Simulation summary

We ran DFT-r2SCAN on P in an interstitial position in nickel monosilicide (#62) (kick-out configuration with P on the Ni site, in equilibrium with 1 bar P2, provided no compound precipitates) (remark: not checked against measurements) and found that its log₁₀ solubility of P (P/host atomic ratio) at 100 °C is -29.9, its log₁₀ solubility of P (P/host atomic ratio) at 400 °C is -18.8 and its log₁₀ solubility of P (P/host atomic ratio) at 800 °C is -13.6. We ran RPBE//r²SCAN+rVV10 on the reaction Cl* + H* → HCl(g) (recombinative desorption) at neighbouring atoms of two dimers in one row (Si-Cl and Si-H) on otherwise bare Si(001)-(2×1) with one P atom immediately beneath the site (surface supercell of 2.36 nm²) (remark: not checked against measurements) and found that its reaction energy to the separated products is 2.28 eV. We ran r²SCAN+rVV10 on the reaction O-H* + Ru(cymene)(chd) → O-Ru(cymene)(chd·H)* (Ru(cymene)(chd) = (1,3-cyclohexadiene)(p-cymene)ruthenium) on OH-terminated amorphous Al<sub>2</sub>O<sub>3</sub> (7.2 OH nm⁻²) (supercell area of 1.11 nm²) (remark: this method missed its lab check on barriers; a lower path may exist; crowded by its periodic images; includes a surface proton's move; one patch of a glass that a learned potential made; the saddle may be that of another motion; the slab has a lower form) and found that its surface reaction barrier starting from the adsorbed state is 1.03 eV. When gaseous ZrH4 (name: zirconium tetrahydride) is calculated with ωB97M-V//ωB97X-D3(BJ), the Zr(4d) character of the attached electron's orbital at the anion's equilibrium geometry is 96 % and the r.m.s. radius of the attached electron's orbital in the geometry-optimised anion is 1.5 Å.